When a Hf atom (bonded to 7 O at 2.04 to 2.37 Å; 5.3 Å into the amorphous HfO2 from the SiO2/HfO2 interface nearest the channel's lower face) in a stack of Si(001)/nitrided SiO2/HfO2 stack is calculated with HSE06 ΔSCF (remark: atoms' shifts narrowly missed their lab check; one small model of the interface; a final state kept from drawing electrons into an empty level; the frozen core made Hf's shifts 21% too large in test molecules), the core-level Hf 4f binding-energy shift (relative to the mean line inside the amorphous HfO2) is 0.29 eV.